Crystal & System & Functional & Remark & Core-level O 1s binding energy (from the vacuum level of the adsorbate-free surface, calibrated to one measured line) [eV] & Core-level O 1s binding-energy shift (relative to the substrate's own line) [eV] & Initial-state part of the O 1s shift (relative to the substrate's own line) [eV] & Final-state (screening) part of the O 1s shift (relative to the substrate's own line) [eV] \\
\hline
hydroxylated α-Al$_2$O$_3$(0001) surface with 15.3 bridging OH groups per nm² & surface O atom (bonded to 2 Al, and to Si of the adsorbate; accepting an H bond from O; 0.2 Å above the adsorbate-free surface's top heavy atom) beside the adsorbed product of the step O-H* + SiMe2(NMe2)2 → O-SiMe2(NMe2)* + HNMe2, coverage 0.73 per nm² & r²SCAN ΔSCF on r²SCAN+rVV10 geometries & its lab check passed, but had no case like this; the product may have lower forms & 535.00 & 0.76 & 0.56 & 0.20 \\
hydroxylated anatase TiO2(001), with 4.7 terminal OH per nm² & surface O atom (bonded to H and Ti, and to Ti of the adsorbate; donating an H bond to O; level with the adsorbate-free surface's top heavy atom) beside the adsorbed product of the step O-Ti(OiPr)3* + O3 → O-Ti(OiPr)2(OCMe2-OOOH)* (earlier: Ti(OiPr)4 binds at O-H and loses OiPr as iPrOH), coverage 0.78 per nm² & r²SCAN ΔSCF on r²SCAN+rVV10 geometries & its lab check passed, but had no case like this; the real surface's full reconstruction is left out; the product may have lower forms & 536.83 & 1.18 & 0.08 & 1.10 \\